V_N with F added near the fully strained Al₀.₂₅Ga₀.₇₅N/GaN(0001) interface (1.6 Å into the Al0.25Ga0.75N from interface 2, the N face, (000-1), of GaN against Al0.25Ga0.75N) was studied in r²SCAN (remark: one site in one model; not checked against measurements), where its passivation reaction energy (negative if exothermic) exchanging atoms with F2 molecules (Fermi level at mid-gap of GaN) equals -4.68 eV and its passivation reaction energy (negative if exothermic) from HF, releasing 1/2 H2 (Fermi level at mid-gap of GaN) equals -1.86 eV.
an interfacial N dangling bond backed by three Ga, with F added, in HfO₂/GaN(0001) (1.2 Å into the GaN from interface 2, the N face, (000-1), of GaN against HfO2) was studied in r²SCAN (remark: one site in one model; the site was built around H, so may be tight; a lower structure may be missing; the passivant doesn't stay bonded at the defect; the defect moves or rebonds away from this site; its depth differs with its charge; not checked against measurements), where its passivation reaction energy (negative if exothermic) exchanging atoms with F2 molecules (Fermi level at mid-gap of GaN) equals -2.54 eV and its passivation reaction energy (negative if exothermic) from HF, releasing 1/2 H2 (Fermi level at mid-gap of GaN) equals 0.27 eV.